Calculated properties

crystal, space group, case, functional, highest-to-lowest directional ratio of lattice thermal conductivity κ_l at 300 K obtained by solving the BTE with a machine learning potential (MLP), average phonon linewidth-to-frequency ratio at 300 K from the Boltzmann transport equation with a machine-learned interatomic potential [%], "relative coherence contribution to the lattice thermal conductivity at 300 K (BTE, machine-learned potential) [%]", "4-phonon scattering normalised by total scattering for heat-transporting modes at 300 K (phonon Boltzmann equation, MLFF) [%]", "Λ_50 at 300 K (phonon BTE, MLIP) [nm]"
F5 Mn2, P-1, temperature: 300, "Boltzmann equation in PET-OMat, on a structure that the potential relaxed and DFT didn't", 2.93, 7.9, 34, 18, 3.7